First-principles data

When B2 Nd1 Ru2 (Fddd) is calculated with r2SCAN, the shortest Ru–B distance is 2.08 Å and the shortest Nd–B distance is 2.90 Å. We ran r2SCAN on Cu1 In1 Pd1 Sr1 (R3m) and found that its shortest Cu–In distance is 2.67 Å, its shortest Pd–In distance is 2.67 Å and its shortest Sr–Cu distance is 2.99 Å. When C1 P1 Ti1 V1 (P-3m1) is calculated with r2SCAN, the shortest V–C distance is 2.08 Å, the shortest Ti–C distance is 2.14 Å and the shortest V–P distance is 2.42 Å. When Sc3CuAl3Si2 (P-62m) is calculated with r2SCAN, the shortest Cu–Al distance is 2.54 Å, the shortest Al–Si distance is 2.57 Å and the shortest Sc–Cu distance is 2.71 Å. We ran r2SCAN on Mg1 Pd4 Sc2 Y1 (R-3m) and found that its shortest Sc–Pd distance is 2.75 Å, its shortest Mg–Pd distance is 2.77 Å and its shortest Y–Pd distance is 2.89 Å. When Y4Si7 (Pmm2) is calculated with r2SCAN, the shortest Si–Si bond length is 2.28 Å and the shortest Y–Si distance is 2.93 Å. When Li2PbO3 (C2/c) is calculated with r2SCAN, the shortest Li–O distance is 2.14 Å and the shortest Pb–O distance is 2.17 Å. When C₁₄H₁₄MnN₄O₄ (Iba2) is calculated with r2SCAN+rVV10, the shortest N–H distance is 1.01 Å, the shortest C–H distance is 1.08 Å, the shortest C–O distance is 1.26 Å, the shortest C–N distance is 1.34 Å, the shortest C–C bond length is 1.38 Å and the shortest O–N distance is 1.38 Å. When Mn1 Pt6 Rh5 (Immm) is calculated with r2SCAN, the shortest Rh–Rh bond length is 2.71 Å, the shortest Rh–Pt distance is 2.72 Å and the shortest Mn–Pt distance is 2.73 Å. We ran r2SCAN on SrRu4Sn6 (I-42m) and found that its shortest Ru–Sn distance is 2.58 Å and its shortest Sr–Sn distance is 3.40 Å. When Ag1 F6 Mg1 Ru1 (P-31c) is calculated with r2SCAN, the shortest Mg–F distance is 2.00 Å, the shortest Ru–F distance is 2.01 Å and the shortest Ag–F distance is 2.44 Å. When Ni2Rh2Ir5 (C2/m) is calculated with r2SCAN, the shortest Rh–Rh bond length is 2.60 Å, the shortest Ni–Ir distance is 2.61 Å and the shortest Ir–Ir bond length is 2.65 Å.